PBEsol at r2SCAN's lattice predicts that C on Si's site next to interstitial O in α-quartz SiO2 (P3221) (charge 0, C1 symmetry, local vibrational mode: the highest of 5, in a phonon gap) (remark: its lab check passed, but had no case like this) has a ν_harm of 1020 cm-1. DFT-r2SCAN gives the jump of one host Rh atom into a neighboring Rh vacancy in Rh2Si (Pnma) (2.8 Å jump with fractional vector -0.18, -0.5, -0.23, from the 4c Rh site whose nearest neighbor is Si at 2.47 Å to the 4c Rh site whose nearest neighbor is Si at 2.39 Å) (remark: not checked against measurements) an activation barrier for the jump of 1.51 eV and a reverse migration barrier of 1.55 eV. DFT (LDA) gives wurtzite-type GaN with indium substituted on 16.7% of the cation sites ((0001) film, in-plane biaxial strain +2%, a single quasi-random Ga40In8N48 configuration) (remark: not checked against measurements) a lattice constant a of 3.275 Å and a c lattice parameter of 5.168 Å. DFT-r2SCAN predicts that Ga on Ta's site in amorphous Ta2N (mean over sites) (remark: not checked against measurements; a learned potential made the glass) has a substitutional energy with respect to bulk gallium and bulk tantalum of 1.52 eV. optB88-vdW//rev-vdW-DF2 gives adsorbed CH3N(CH3)CHCHN(CH3)CH3 on the Ni-terminated (100) surface of δ-Ni2Si (axis convention b < a < c) (remark: the same calculation in rev-vdW-DF2 missed its lab check) an E_ads (negative if bound) of -2.43 eV and a ΔE_form with CH4, NH3 and H2 gases as the energy reference of 4.31 eV. harmonic transition-state theory on rev-vdW-DF2 gives the reaction Ru(EtCp)(dmpd)* → Ru(CH3C(CH)CHC(CH2)CH3)(EtCp)* + H* on Ru(0001) precovered with 1.3 (EtCp) per nm² (1.59 nm² cell, dmpd: 2,4-dimethylpentadienyl) (remark: this method missed its lab check on clean surfaces' barriers; the barrier may be too high, as the path starts above the reactants' lowest state; any barrier to entering the layer is left out; may be too fast, as any rise to the separated fragments isn't counted) a log10 of the reactive sticking coefficient at 300 °C, neglecting site blocking by the layer of -0.1. PBEsol on r2SCAN+rVV10 geometries gives the perovskite polymorph of CaTiO3 ((001) film at +2% biaxial strain, space group Pmn21, pseudocubic axes a ≤ b) (remark: not checked against measurements) an average Born effective charge of Ca along the a axis of 2.49 e, a bb component of the Born effective charge tensor averaged over Ca sites of 2.49 e, a mean Z*_cc(Ca) of 2.40 e, an average Born effective charge of Ti along the a axis of 6.17 e, a bb component of the Born effective charge tensor averaged over Ti sites of 6.17 e and a mean Z*_cc(Ti) of 6.87 e. PBEsol + spin-orbit coupling + Landauer transport predicts that the bcc W(110) / D513 Ni2Al3(11-20) junction (bottom layer named first, 9:2 surface-cell coincidence, residual strain ≤ 1.6%, close-packed rows at 12° to those of the preceding crystal) (remark: the same calculation in r2SCAN missed its lab check on sharp joins of pure metals; an idealized interface) has a specific resistance of 3.22 fΩ m², a mean electron reflectance for upward incidence from the lower W of 70.3 %, a R̄ for electrons incident from the upper Ni2Al3 of 65.0 % and a ballistic Landauer conductance per unit area of 0.2098 ×10¹⁵ S/m². r2SCAN on HSE06 geometries predicts that a pair made of a fluorine-on-oxygen substitution and a missing zinc atom in zincite (ZnO) (charge 0, spin 1/2, about C1 symmetry, nucleus: Zn with 4 O at 1.94 to 2.00 Å, 2.0 Å from the atom with the most spin, the lower in isotropic coupling's size of 2 such) has a ⁶⁷Zn quadrupolar coupling constant C_Q of 13.6 MHz and a Voronoi spin population of the atom of 0.010 electrons. ωB97M-V//r2SCAN+rVV10 with a CCSD(T) cluster correction gives the etch step (*Si)3SiH + HF(g) + NH3(g) → (*Si)3SiF + H2(g) + NH3(g) (HF replacing H, with NH3 as the proton's relay) on Si(111) with every top Si atom bearing a single H (1.15 nm² supercell) (remark: not checked against measurements) a ΔE_co-ads of the two molecules prior to reaction (negative means binding) of -0.74 eV, a reaction energy at infinite separation of both reactants and products of -0.91 eV, a final-state energy before desorption, relative to the separated reactants of -1.13 eV and a total desorption energy of both volatile products of 0.22 eV. DFT-r2SCAN gives the IDB* configuration of the (10-10) inversion domain boundary in hexagonal AlN (P63mc) (in-plane biaxial strain of +2% (positive = tensile), periodic array with 30 Å spacing) (remark: not checked against measurements) a computed decrease in band gap of 0.075 eV, a valence band maximum relative to that of the perfect crystal of 0.069 eV and a conduction band minimum relative to that of the pristine bulk of -0.006 eV. transition-state theory on rev-vdW-DF2//r2SCAN+rVV10 gives tetrakis(ethylmethylamido)hafnium adsorbed on a full inhibitor layer of (dimethylamino)trimethylsilane (bound by SiMe3(NMe2) + H* → SiC3H9* + C2H7N; 2.5 per nm²), less one molecule per cell, on amorphous HfO2 film surface with an areal OH density of 6.7/nm² (surface cell area 1.19 nm²) (remark: not checked against measurements; crowded by its periodic images; one patch of a glass that a learned potential made; with estimated vibrations) an Arrhenius desorption activation energy of the intact molecule at 250 °C of 0.91 eV, a log10(k_des/s⁻¹) for molecular desorption at 150 °C of 9.6, a log10(k_des/s⁻¹) for molecular desorption at 250 °C of 11.7 and a log10(k_des/s⁻¹) for molecular desorption at 350 °C of 13.1. B3LYP-D4/C-PCM predicts that the intermediate in the aqueous cleavage of the Si-N bond of SiH3-NHSiH3 (a cluster model of hydrogen-rich nitride or polysilazane) by OH⁻ (3 further explicit waters, etchant at 1 mol/L, associative path; at this point: adduct) has an internuclear distance of the scissile Si–N bond to the leaving group of 1.772 Å, a length of the new Si-O bond of 1.875 Å and a new bond–leaving group bond angle of 88 deg. DFT-r2SCAN predicts that a chlorine-on-oxygen substitution in B-Nb2O5 (occupying 8f with 2 Nb neighbours at an average 1.94 Å) has a minimum Cl–Nb interatomic distance in charge state 0 of 2.36 Å and a displacement of Cl from the lattice site in charge state 0 of 0.51 Å. r2SCAN+rVV10//rev-vdW-DF2 gives the reaction Ir(acac)(CO)2(g) → Ir(s) + 3/2 C2H4(g) + 4 CO(g) + 1/2 H2(g) (acac: acetylacetonate) (remark: this method missed its lab check, putting depositions too far uphill) a ΔE_rxn (electronic) of 5.20 eV, a ΔG at 200 °C with each gas at 1 bar of 1.13 eV, a ΔG at 300 °C with each gas at 1 bar of 0.39 eV and a ΔG at 400 °C with each gas at 1 bar of -0.36 eV. transition-state theory on RPBE//r2SCAN+rVV10 predicts that the reaction Si2H6(g) → Si2H5* + H* (dissociative adsorption; Si2H5 goes to the Ge atom and H to the Si atom) at the two atoms of one dimer (bare Si and bare Ge) on clean Si(001)-(2×1) (2.36 nm² supercell) (remark: r2SCAN+rVV10 missed its lab check on barriers) has a lg(r/s⁻¹) per free surface site, gas → TS, 1 Torr, 400 °C of -2.7, a lg(r/s⁻¹) per free surface site, gas → TS, 1 Torr, 600 °C of -1.8, a lg(r/s⁻¹) per free surface site, gas → TS, 1 Torr, 800 °C of -1.2 and a lg(r/s⁻¹) per free surface site, gas → TS, 1 Torr, 1000 °C of -0.7.